Simulation summary

| Compound | Symmetry | Case | Functional | Remark | Work function [eV] |
|---|---|---|---|---|---|
| Zr2ZnN | Cmcm | (001) surface, 4.4 Å film | HISS | - | 3.23 |
| AlInScY(110) surface | F-43m | 12.5 Å thin film | v2-sregTM | - | 3.74 |
| Cu<sub>4</sub>BaP<sub>2</sub>(110) surface | C2/m | 3.8 Å thin film | r2SCAN meta-GGA | - | 3.82 |
| Sn<sub>3</sub>Cu<sub>2</sub>(0001) surface | P6<sub>3</sub>/mmc | 6.3 Å thin film | DFT (PBEsol) | - | 4.08 |
| Ta3Nb4Co6 | R-3m | (10-11) surface, 8.4 Å film | DFT (PBEsol) | - | 4.24 |
| Zn<sub>2</sub>LaMg<sub>2</sub> | - | (100)-oriented film, around 9 Å in thickness, indices relative to the ordered structure's axes | r2SCAN meta-GGA | - | 3.33 |
| MgRh2Ni | I-4m2 | (100) surface, 5.6 Å film | r2SCAN+rVV10 | - | 4.52 |
| CaZnIn4 | - | (110) film, about 13 Å thick (on the ordered crystal's own axes), with Mg for the outermost Ca | HISS | - | 4.10 |
| Sn<sub>2</sub>Au<sub>2</sub>PdSb<sub>2</sub>(110) surface | C2/m | 7.9 Å thin film | AM05 | - | 4.32 |
| V<sub>3</sub>C(100) surface | Pmmn | 8.3 Å thin film | r2SCAN+D3(BJ) | - | 4.43 |
| Sc<sub>3</sub>GeS<sub>2</sub>(11-20) surface | P-3m1 | 3.7 Å thin film | HSE06 hybrid DFT | - | 3.46 |
| Ti3Te | Pm-3m | (111) surface, 9.4 Å film | r2SCAN meta-GGA | - | 3.84 |
| TaHf<sub>2</sub>C<sub>2</sub>N(11-20) surface | P3m1 | 8.0 Å thin film | optB88-vdW | - | 3.75 |
| GaNi<sub>2</sub>P(001) surface | P2<sub>1</sub>/c | 7.8 Å thin film | DFT (PBEsol) | - | 4.66 |
| Rh<sub>2</sub>CrTe<sub>4</sub>(001) surface | C2/m | 5.9 Å thin film | DFT (PBEsol) | - | 4.81 |
| NiPd<sub>2</sub>F<sub>8</sub>(100) surface | C2/m | 4.5 Å thin film | WC | not the ground state; doubtful: the result may owe much to the strain of another method's geometry | 7.09 |
| Ca2AlSi | Amm2 | (010) surface, 6.6 Å film | DFT-LDA | - | 3.29 |
| Al<sub>2</sub>NiTa | - | (110)-oriented film, ~8 Å thick, indexed on the ordered crystal's axes, outermost Al replaced by Ga | DFT (PBEsol) | - | 4.41 |
| Ni<sub>6</sub>PdFe<sub>2</sub> | - | (001)-oriented film, ~7 Å thick, indexed on the ordered crystal's axes, outermost Ni replaced by Co | HSE06 hybrid DFT | doubtful: the cells may be in different spin or electronic states, so their differences needn't come from the stated change | 4.03 |
| UCu2P2 | P-3m1 | (11-20) surface, 5.8 Å film | PBEsol+D3(BJ)-ATM | - | 3.76 |
| Ga<sub>2</sub>Mg<sub>3</sub>Ba(110) surface | C2/m | 8.8 Å thin film | DFT (PBEsol) | - | 3.09 |
| MoCu4 | I4/mmm | (110) surface, 5.4 Å film | r2SCAN+SOC | - | 4.47 |
| CmPd<sub>3</sub>(111) surface | Pm-3m | 4.7 Å thin film | DFT-LDA | not the ground state | 4.28 |
| ReMoS<sub>3</sub>Te | Pmn2<sub>1</sub> | atomically thin sheet, 4 layers thick | rVV10 | doubtful | 4.60 |
| Ga<sub>6</sub>Sr(101) surface | P4/nbm | 11.9 Å thin film | HSE06 hybrid DFT | doubtful: the cells may differ in a second way, such as a distortion that only some of them made, so their differences needn't come from the stated change | 3.58 |
| Au<sub>4</sub>NiY<sub>5</sub>(101) surface | P4/mmm | 13.8 Å thin film | r2SCAN meta-GGA | - | 3.47 |
| ordered Mg<sub>2</sub>In<sub>2.5</sub>Ga<sub>0.5</sub>(100) surface | P-1 | 10.2 Å thin film | MS-PBEl | - | 3.72 |
| Ru<sub>4</sub>NbY<sub>3</sub>(110) surface | P4/mmm | 11.6 Å thin film | HSE06 hybrid DFT | - | 3.60 |
| Pt<sub>3</sub>RhRu<sub>4</sub>(110) surface | P4mm | 5.7 Å thin film | DFT-LDA | - | 5.23 |
| Co<sub>3</sub>Ti<sub>2</sub>Y(110) surface | P4/mmm | 8.4 Å thin film | BEEF-vdW | - | 3.77 |
| Sn<sub>3</sub>Ti<sub>2</sub>S<sub>6</sub>Se<sub>4</sub> | C2/m | atomically thin sheet, number of layers: 1 | TM | - | 5.96 |
| TiTa2Mo | Immm | (010) surface, 4.6 Å film | HISS+SOC | - | 4.79 |